Q: What does DFT-r2SCAN give for the (001) surface of Pt2AuGa (P4/nmm)?
A: The work function is 5.2 eV.

Q: What does DFT-r2SCAN give for the (211) surface of B2 RhAl (Pm-3m)?
A: The work function is 4.4 eV.

Task: estimate the DFT-r2SCAN result for a CaPtAl$_{4}$Si$_{2}$(0001) slab (#164).
Answer: work function 2.2 eV

Q: What does DFT-PBE give for an osmium(0001) slab (#194)?
A: The work function is 5.3 eV.
In the lab, the (0001) surface of Os (P63/mmc) shows a work function of 5.59 eV (single crystal, (0001) face).

Task: estimate the r2SCAN+rVV10 result for an AlB2-type zirconium boride(10$\bar{1}$1) slab.
Answer: work function 4.2 eV
In the lab, ZrB2 (P6/mmm) shows a work function of 3.7 eV (probably effective work function, thermionic emission).

Task: estimate the r2SCAN+rVV10 result for a NiTi$_{2}$Te$_{4}$(101) slab (#12).
Answer: work function 4.6 eV

Task: estimate the r2SCAN+rVV10 result for a PdBi$_{2}$(001) slab (#139).
Answer: work function 3.8 eV

Q: What does DFT-r2SCAN give for a Ti$_{4}$As$_{5}$(0001) slab (#187)?
A: The work function is 5.4 eV.